Calculated properties

| compound | space group | case | method | result |
|---|---|---|---|---|
| wurtzite BeO | P63mc | - | PBEsol | separation between the beryllium atom and each of its 3 nearest oxygen atoms 1.65 Å; force constant k of the Be–O stretch (3 nearest O atoms) 5.6 eV/Å²; Be–O distance (4th nearest O atom) 1.65 Å; Be–O stretching force constant for the 4th nearest O atom 5.1 eV/Å² |
| ZnInGaO4 | R3m | Be on In's site, ordered model, charge -1, Be relaxed off the site | r²SCAN | interatomic distance from Be to each of its 3 nearest O among the neighbours of Be and of its original site 1.64 Å; Be–O stretching force constant for the 3 nearest O atoms among the neighbors of Be and of its initial site 5.3 eV/Å²; beryllium–oxygen separation for the 4th to 6th nearest O atoms in the combined coordination environment of Be and its original site 2.86 Å; radial force constant for the 4th to 6th shortest Be–O contacts (counting O atoms neighbouring Be or its unrelaxed site) -1.2 eV/Å² |